First-principles data

According to DFT-r2SCAN, Al2SiTe [C2/m] has a net magnetization of 0.00 μB/atom.

At the DFT-r2SCAN level, LaNi5P3 [Cmcm] shows a net magnetization of 0.00 μB/atom.

According to DFT-HSE06, Cd2CuGaS4 [I-42m] has a net magnetization of 0.00 μB/atom.

According to DFT-r2SCAN, NbO5RbTi [Pnma] has a net magnetization of 0.00 μB/atom.

According to r2SCAN+rVV10, Gd2Os [P-3m1] has a net magnetization of 0.00 μB/atom.

According to DFT-r2SCAN, Ge3O12Sb4 [I-43d] has a net magnetization of 0.00 μB/atom.

According to DFT-r2SCAN, MnSc7V8O32 [P1] (remark: the magnetic order is undecided) has a net magnetization of 0.08 μB/atom.

According to DFT-r2SCAN, Ba3NF3 [P21/m] has a net magnetization of 0.00 μB/atom.

At the DFT-r2SCAN level, Ni6Pr3Si2 [Im-3m] (remark: 4f moments left out) shows a net magnetization of 0.00 μB/atom.

According to DFT-r2SCAN, Mn2Sb2Yb [P-3m1] has a net magnetization of 0.00 μB/atom.

According to r2SCAN+rVV10, Hf2RuOs [Fm-3m] has a net magnetization of 0.00 μB/atom.

At the DFT-r2SCAN level, Ba8PtO2 [C2/m] (remark: the magnetic order is undecided) shows a net magnetization of 0.05 μB/atom.

At the DFT-r2SCAN level, NbW8 [R-3] shows a net magnetization of 0.00 μB/atom.

According to DFT-r2SCAN, Fe2O5Sr2 [Fmmm] has a net magnetization of 0.00 μB/atom.

According to DFT-r2SCAN, PdSi [P4/nmm] has a net magnetization of 0.00 μB/atom.

According to DFT-r2SCAN, Pd5BiSe [P4/mmm] has a net magnetization of 0.00 μB/atom.